Computed values

[the RPA on formation and cohesion (on r²SCAN's orbitals)] Sb2TeBr (R-3m): atomisation energy per atom within the random phase approximation (RPA) = 2.46 eV/atom, ACFDT-RPA formation energy = -0.24 eV/atom
[the RPA on formation and cohesion (on r²SCAN's orbitals)] monoclinic BaPt2Sn2 (P21/m, #11): atomisation energy per atom within the random phase approximation (RPA) = 4.78 eV/atom